Computed values

non-crystalline InGaZnO4 formed by cooling at 3 kelvin per picosecond, O atom (bonded to 1 In, 1 Ga and 1 Zn at 1.81 to 2.16 Å), defect-free quenched configuration #3
functional: DFT (r2SCAN)
remark: such values missed their lab check; a learned potential made the glass
¹⁷O quadrupolar coupling constant C_Q: 5.43 MHz
EFG asymmetry parameter η: 0.75